Computed values

compound & space group & theory & bulk modulus [GPa] \\
\hline
MgHfCuIn & P4mm & r²SCAN & 76 \\
LaAu2GaAl & P4/nmm & r²SCAN & 101 \\